{"formula": "dissociation of adsorbed Si₂H₆ into adsorbed SiH₃SiH₂ and H on (CH₃)₃CN-precovered Mo(110) (1.7 (CH₃)₃CN per nm²)", "case": "1.75 nm² cell", "xc": "rev-vdW-DF2", "remark": "this method missed its lab check on clean surfaces' barriers; the saddle is mainly another motion than the bond's breaking", "transition-state energy relative to the separately adsorbed products [eV]": 3.01, "apparent activation barrier, referenced to the gas-phase reactant [eV]": -0.25}